Al in Fm-3m, cubic, random distribution of Ag on the Al sublattice, mean over directions with stationary atoms, 2.9 defects for every 100 sites of the host lattice | PBEsol + Kubo-Greenwood | residual resistivity ρ_0 2.8 uOhm cm | residual resistivity per unit defect concentration 0.97 μΩ cm per % of sites
CaSi in Cmcm, antisite disorder, long-range order parameter 0.75, where 1 is ordered and 0 random, atoms at rest, averaged over directions | LDA + Kubo-Greenwood on PBEsol geometries (remark: not checked against measurements; the true value may be far higher, owing to localization; the host has few or slow carriers, so it may be off severalfold; the lattice partly rebuilt itself on relaxing; a cell changed shape, which a film might not allow) | residual resistivity ρ_0 535 uOhm cm
Cu in Fm-3m, cubic, random distribution of Cl on the Cu sublattice, mean over directions with stationary atoms, 12.0 defects for every 100 sites of the host lattice | LDA + Kubo-Greenwood on PBEsol geometries (remark: the lattice partly rebuilt itself on relaxing; a cell changed shape, which a film might not allow) | residual resistivity ρ_0 106 uOhm cm | residual resistivity per unit defect concentration 8.8 μΩ cm per % of sites
NiSi in Pnma, orthorhombic, random distribution of Rh on the Ni sublattice, mean over directions with stationary atoms, defect-to-lattice-site ratio 12.0:100, or 24% of the nickel positions | LDA + Kubo-Greenwood on PBEsol geometries (remark: a cell changed shape, which a film might not allow) | residual resistivity ρ_0 43.3 uOhm cm | residual resistivity per unit defect concentration 3.6 μΩ cm per % of sites
TiN in Fm-3m, cubic, random distribution of S on the N sublattice, mean over directions with stationary atoms, defect-to-lattice-site ratio 2.9:100, or 6% of the nitrogen positions | PBEsol + Kubo-Greenwood | residual resistivity ρ_0 19.3 uOhm cm | residual resistivity per unit defect concentration 6.7 μΩ cm per % of sites
ScAl3 in Pm-3m, cubic, random distribution of Zn on the Al sublattice, mean over directions with stationary atoms, defect-to-lattice-site ratio 5.8:100, or 8% of the aluminum positions | PBEsol + Kubo-Greenwood (remark: the extrapolation to zero broadening is over 20% unsure) | residual resistivity ρ_0 6.2 uOhm cm | residual resistivity per unit defect concentration 1.1 μΩ cm per % of sites
Pt2Al3 in P-3m1, antisite disorder, long-range order parameter 0.00, where 1 is ordered and 0 random, atoms at rest, averaged over directions | PBEsol + Kubo-Greenwood (remark: not checked against measurements; the lattice partly rebuilt itself on relaxing; a cell changed shape, which a film might not allow; not fully relaxed) | residual resistivity ρ_0 156 uOhm cm
Ti60Si15C25 in the amorphous state, melt-quenched, frozen ions | PBEsol + Kubo-Greenwood (remark: the same calculation in r2SCAN missed its lab check on glasses; some light atoms bonded to each other; a learned potential made the glass) | residual resistivity 213 uOhm cm